Calculated properties

When a Na substitutional on Bi (Na_Bi) in tetradymite-type Bi2TeSe2 is calculated with the study of a defect in HSE06 (with r²SCAN+rVV10's lattice and size correction), the E_A − E_VBM of the defect (HSE06) is 0.08 eV and the HSE06 ionization energy of the deepest defect level, measured from the nearer band edge is 0.08 eV.
We ran the study of a defect in HSE06 (with r²SCAN+rVV10's lattice and size correction) on a N substitutional on Se (N_Se) in ordered W0.75Mo0.25Se2 [P-6m2] and found that its E_A − E_VBM of the defect (HSE06) is 0.49 eV and its HSE06 ionization energy of the deepest defect level, measured from the nearer band edge is 0.49 eV.
We ran the study of a defect in HSE06 (with r²SCAN's lattice and size correction) on a Si substitutional on Al (Si_Al) in Al2SrS4 [Fddd] and found that its E_A − E_VBM of the defect (HSE06) is 3.30 eV, its HSE06 ionization energy of the deepest defect level, measured from the nearer band edge is 1.52 eV and its silicon donor binding energy below the conduction band edge with the HSE06 hybrid functional is 1.52 eV.
When a missing O atom (V_O) in Zr3Er4O12 [P-1] is calculated with the study of a defect in HSE06 (with r²SCAN's lattice and size correction) (remark: 4f levels left out), the E_A − E_VBM of the defect (HSE06) is 5.20 eV and the depth of the deepest anion vacancy level from the nearest band edge (HSE06) is 1.92 eV.
When Cd vacancy in HgCdTeS [R3m] is calculated with a hydrogen-like model (on r²SCAN+rVV10's band mass) (remark: a hydrogen-like estimate), the E_A − E_VBM of the defect (HSE06) is 0.05 eV.
We ran the study of a defect in HSE06 (with r²SCAN's lattice and size correction) on Ta on Si's site in Cd2SnSiP4 [I-4] and found that its E_A − E_VBM of the defect (HSE06) is 1.84 eV, its HSE06 ionization energy of the deepest defect level, measured from the nearer band edge is 0.86 eV and its tantalum donor binding energy below the conduction band edge with the HSE06 hybrid functional is 0.86 eV.
When Zr on Sm's site in SmOF [R-3m] is calculated with the study of a defect in HSE06 (with r²SCAN's lattice and size correction) (remark: 4f levels left out), the E_A − E_VBM of the defect (HSE06) is 5.58 eV, the HSE06 ionization energy of the deepest defect level, measured from the nearer band edge is 0.85 eV and the E_C − E_D of the dopant (HSE06) is 0.85 eV.
When a Cl substitutional on Te (Cl_Te) in BeMgTe2 [I-42d] is calculated with the study of a defect in HSE06 (with r²SCAN+rVV10's lattice and size correction), the E_A − E_VBM of the defect (HSE06) is 2.81 eV, the HSE06 ionization energy of the deepest defect level, measured from the nearer band edge is 0.34 eV and the chlorine donor binding energy below the conduction band edge with the HSE06 hybrid functional is 0.34 eV.
When Ru on Te's site in ReTe2 [P-1] is calculated with the study of a defect in HSE06 (with r²SCAN+rVV10's lattice and size correction), the E_A − E_VBM of the defect (HSE06) is 0.77 eV and the HSE06 ionization energy of the deepest defect level, measured from the nearer band edge is 0.09 eV.
We ran a hydrogen-like model (on r²SCAN+rVV10's band mass) on Cu vacancy in AgCuZnSiTe4 [I-4] (remark: a hydrogen-like estimate) and found that its E_A − E_VBM of the defect (HSE06) is 0.04 eV and its HSE06 ionization energy of the deepest defect level, measured from the nearer band edge is 0.04 eV.
When a missing S atom (V_S) in 2H-MoS2 [P63/mmc] is calculated with the study of a defect in HSE06 (with r²SCAN+rVV10's lattice and size correction), the E_A − E_VBM of the defect (HSE06) is 0.86 eV and the depth of the deepest anion vacancy level from the nearest band edge (HSE06) is 0.60 eV.
When interstitial H (H_i) in ZrK4O4 [P-1] is calculated with the study of a defect in HSE06 (on r²SCAN+rVV10's structures), the E_A − E_VBM of the defect (HSE06) is 3.43 eV, the HSE06 ionization energy of the deepest defect level, measured from the nearer band edge is 1.06 eV and the E_C − E_D of interstitial hydrogen (HSE06) is 1.06 eV.
When a Ta substitutional on Te (Ta_Te) in XeTe2O2F10 [P21/c] is calculated with the study of a defect in HSE06 (with r²SCAN+rVV10's lattice and size correction), the E_A − E_VBM of the defect (HSE06) is 1.98 eV and the HSE06 ionization energy of the deepest defect level, measured from the nearer band edge is 1.98 eV.
We ran the study of a defect in HSE06 (on r²SCAN+rVV10's structures) on an O substitutional on N (O_N) in C2H2N6 [P21/c] and found that its E_A − E_VBM of the defect (HSE06) is 3.76 eV, its HSE06 ionization energy of the deepest defect level, measured from the nearer band edge is 1.52 eV and its E_C − E_D of the dopant (HSE06) is 2.94 eV.
We ran the study of a defect in HSE06 (with r²SCAN's lattice and size correction) on Zn on Al's site in InAlN2 [Pna21] and found that its E_A − E_VBM of the defect (HSE06) is 0.85 eV and its HSE06 ionization energy of the deepest defect level, measured from the nearer band edge is 0.85 eV.
We ran the study of a defect in HSE06 (with r²SCAN+rVV10's lattice and size correction) on Al on As's site in As4S5 [P21/m] and found that its E_A − E_VBM of the defect (HSE06) is 2.30 eV and its HSE06 ionization energy of the deepest defect level, measured from the nearer band edge is 0.28 eV.